DFT results

FrPbAt3 in R-3c, (10-17) surface / r²SCAN+rVV10 / surface energy: 0.23 J/m2
Sm$_{4}$MgRh in F$\bar{4}$3m, (511) face / r2SCAN / surface energy: 1.08 J/m2